DFT results

Compound; Case; Theory; Remark; Base-10 logarithm of the per-site rate (s⁻¹, per free site) of barrier crossing from the gas at 1 Torr and 400 °C; Base-10 logarithm of the per-site rate (s⁻¹, per free site) of barrier crossing from the gas at 1 Torr and 550 °C; Base-10 logarithm of the per-site rate (s⁻¹, per free site) of barrier crossing from the gas at 1 Torr and 700 °C; log10 k_ads→TS (k in s⁻¹) at 400 °C; log10 k_ads→TS (k in s⁻¹) at 550 °C; log10 k_ads→TS (k in s⁻¹) at 700 °C
bare c(4×4)β-reconstructed AlAs(001) surface; reaction Ga(CH3)3(g) → Ga(CH3)2* + CH3* (dissociative adsorption) at the two atoms of one dimer (bare As and bare As), middle dimer in its block, cell area 1.28 nm²; transition-state theory on HSE06-D3(BJ)//r²SCAN+rVV10; "r2SCAN+rVV10 missed its lab check on barriers; a lower path may exist"; -5.3; -4.2; -3.5; 1.9; 3.8; 5.2